DFT results

formula  case  method  remark  result
hydroxylated hexagonal La<sub>2</sub>O<sub>3</sub>(0001) at a coverage of 10.0 OH per nm²  reaction O-H* + O-Zr(C5H5)(NMe2)2* → (O)2Zr(C5H5)(NMe2)* + HNMe2 (later ligand exchange; following O-H* + ZrCp(NMe2)3 → O-Zr(C5H5)(NMe2)2* + HNMe2; the grafted Zr is bonded to one O and one OH of the surface), 1.20 nm² surface cell  RPBE//r2SCAN+rVV10  not checked against measurements  overall reaction energy to separated products, best site found -1.07 eV
Ge(111), with one H on each top Ge atom  etch step (*Ge)SiBr3 + Br(g) → *Ge• + SiBr4(g) (Br• breaking the last Si-Ge back bond, from the Si side), 1.25 nm² cell  r2SCAN+rVV10  not checked against measurements; its electronic state is in doubt; without the halogen atom's spin-orbit coupling  ΔE<sub>rxn</sub> (separated reactants → separated products) -1.00 eV; energy change from the separated reactants to the products as adsorbed, desorption not included -1.32 eV
reaction Ta(NH3)Cp2* → Ta(NH3)(Cp)* + (Cp)* on N-terminated ε-TaN(10-11)  -  rev-vdW-DF2  this method puts whole depositions too far uphill  reaction energy with each species adsorbed separately -0.79 eV
splitting of surface-bound HF into adsorbed fluorine and hydrogen atoms on Pt(111)  -  rev-vdW-DF2  not checked against measurements  reaction energy with each species adsorbed separately 0.49 eV
SiCl<sub>3</sub>F* → SiCl<sub>3</sub>* + F* step on ZrSi<sub>2</sub>(021) with Si termination and axes c < a < b  -  RPBE//rev-vdW-DF2  not checked against measurements  reaction energy with each species adsorbed separately -0.54 eV
reaction H<sub>2</sub>* + I* → HI* + H* on Mo(321) precovered with 6.3 I per nm²  surface cell area 1.11 nm²  rev-vdW-DF2  not checked against measurements; an adsorbed state may be short-lived  reaction energy with each species adsorbed separately 0.70 eV
ZrO<sub>2</sub>(-111) (monoclinic phase, bare surface)  etch step *OH + *OH → *O + H2O(g) (H2O forming from OH and a neighbouring OH; once the site has reacted with 2 HCl), 1.33 nm² surface cell  rev-vdW-DF2//r2SCAN+rVV10  not checked against measurements; other bonds change too; the initial surface may have a lower form  reaction energy (to separated products), optimal site found 1.17 eV
H<sub>2</sub> dissociation (H<sub>2</sub>* → 2 H*) on Rh(211) with 2.8 preadsorbed CH<sub>2</sub>CHCH<sub>2</sub> per nm²  surface cell area 1.07 nm²  RPBE//rev-vdW-DF2  not checked against measurements; an adsorbed state may be short-lived; it may split as it lands  reaction energy with each species adsorbed separately -0.47 eV
Al(CH<sub>3</sub>)F* dissociation to Al(CH<sub>3</sub>)* + F* on the (110) face of Al-terminated D0₂₃ (ZrAl3-type) ZrAl<sub>3</sub>  -  rev-vdW-DF2  this method puts whole depositions too far uphill  reaction energy with each species adsorbed separately 0.18 eV
reaction Co(acac)2* + H* → Co(acac)* + Hacac* on Co/Si-terminated CoSi2(110)  Hacac: acetylacetone (enol), acac: acetylacetonate  rev-vdW-DF2  this method puts whole depositions too far uphill  reaction energy with each species adsorbed separately -1.21 eV
MgF<sub>2</sub>(110) surface  ligand transfer F* + B(CH3)3 → CH3* + BF(CH3)2, which hands CH3 to a top Mg atom (originally bonded to 5 F), 1.58 nm² surface cell  r2SCAN+rVV10  not checked against measurements; the product has a lower form  ΔE<sub>rxn</sub> (separated reactants → separated products) 2.40 eV; product desorption energy 1.19 eV
the reaction Cu(Cp)* → Cu(cyclo[CCHCHCHCH])* + H* on Cu(111)  -  r2SCAN+rVV10//rev-vdW-DF2  this method puts whole depositions too far uphill; an adsorbate's ring lies on the surface, and has nearly left its metal  reaction energy with each species adsorbed separately 0.53 eV